{"formula": "MnScN2", "sg": "C2/m, #12", "xc": "DFT-HSE06", "calculated smallest valence-to-conduction band separation at the same k-point [eV]": 1.82}